Calculated properties

Within PBEsol ΔSCF on r²SCAN geometries, Nᵢ-Zr_Hf in monoclinic hafnium oxide (charge -1, on the O site with 3 Hf at 2.04 to 2.14 Å, atom: N with 1 O at 1.51 Å, 2 Hf at 2.11 to 2.20 Å and 1 Zr at 2.22 Å, part of the defect) (remark: such values missed their lab check) is found to have a N 1s core-level binding energy shift relative to substitutional N on the O site in charge state -1 of 2.04 eV.

An N atom (in C8H24HfN4; bonded to 2 C and Hf, and to Si of the surface) of reacted Hf(NMe2)4 (turned into C8H24ClHfN4 (with Cl from the slab, on Si)) on dimerized (100) surface of Si₀.₅Ge₀.₅ with (2×1) periodicity and one chlorine atom adsorbed on each dimer atom (coverage 0.82 per nm²) was studied in r²SCAN ΔSCF on r²SCAN+rVV10 geometries (remark: not checked against measurements; one random arrangement of the alloy; other products may be lower), where its N 1s core-level shift with respect to N bound to 2 C and Hf in gas-phase Hf(NMe2)4 equals 1.49 eV, its nitrogen 1s chemical shift (initial-state part, relative to nitrogen bonded to 2 C and Hf in TDMAH vapour) equals 3.18 eV and its screening contribution ΔE_scr to the N 1s XPS shift from N with 2 C and one Hf as nearest neighbours in Hf(NMe2)4 vapour equals -1.69 eV.

An N atom (bonded to 2 H and C, and to Ru of the surface) of intact adsorbed (3-aminopropyl)triethoxysilane on bare Ru(0001) (coverage 0.63 per nm²) was studied in PBEsol ΔSCF on r²SCAN+rVV10 geometries (remark: not checked against measurements), where its core-level N 1s binding-energy shift (relative to N bonded to 2 H and C in gaseous APTES, after adding the adsorbate-free surface's work function) equals 0.31 eV.

Within RPBE ΔSCF on r²SCAN+rVV10 geometries, an N atom (bonded to 2 C and Si) of intact adsorbed SiH2(NEt2)2 on bare Cu(111) (coverage 0.67 per nm²) (remark: not checked against measurements) is found to have a core-level N 1s binding-energy shift (relative to N bonded to 2 C and Si in gaseous SiH2(NEt2)2, after adding the adsorbate-free surface's work function) of -0.56 eV.

An N atom (bonded to 1 H at 1.00 Å and 3 Ga at 1.96 Å; bonded to the added H; 3.9 Å into the GaN from the interface at the Ga face (0001) of GaN) at interstitial H (charge +1; 5.0 Å into the GaN from the interface at the Ga face (0001) of GaN) in a stack of commensurately strained Al₀.₂₅Ga₀.₇₅N on (0001) GaN was studied in HSE06 ΔSCF (remark: atoms' shifts narrowly missed their lab check; one small model of the interface; the alloy is an ordered stand-in), where its N 1s core-level shift relative to the mean binding energy inside defect-free GaN equals 1.29 eV.

An N atom (in a molecule with no bond to the surface; bonded to H, N and C) of intact adsorbed benzotriazole on Si(100)-2×1 surface saturated with H–Si–Si–OH dimers, all oriented the same way within a row (coverage 0.85 per nm²) was studied in PBEsol ΔSCF on r²SCAN+rVV10 geometries (remark: not checked against measurements; the surface is metastable, as it has a lower form; less sure, as electrons probably drifted into a level that the hole pulls down), where its core-level N 1s binding-energy shift (relative to N bonded to H, C and N in gaseous benzotriazole) equals -0.56 eV.

Within r²SCAN ΔSCF on r²SCAN+rVV10 geometries, an N atom (in C2H8N, which has no bond to the surface; bonded to 2 H and 2 C; donating 2 H bonds to O) of reacted HNMe2 (turned into C2H8N (with H from the slab, with no bond to the surface)) on AlN(0001) with 75% OH and 25% H₂O on the top-layer Al sites (coverage 1.00 per nm²) (remark: not checked against measurements; the slab has an unscreened polarization field; the surface is metastable, as it has a lower form; other products may be lower) is found to have a N 1s binding energy shift referenced to N bonded to H and 2 C in gaseous HNMe2 of 1.50 eV, an initial-state part of the N 1s shift (relative to N bonded to H and 2 C in gaseous HNMe2) of 2.79 eV and a final-state (screening) part of the N 1s shift (relative to N bonded to H and 2 C in gaseous HNMe2) of -1.29 eV.

An N atom (bonded to N and O, and to Co of the surface) of intact adsorbed N2O on pristine cobalt (0001) substrate (coverage 1.19 per nm²) was studied in PBEsol ΔSCF on r²SCAN+rVV10 geometries (remark: not checked against measurements; at best metastable, as a reacted form is lower), where its core-level N 1s binding-energy shift (relative to N bonded to N and O in gaseous N2O, after adding the adsorbate-free surface's work function) equals -7.88 eV.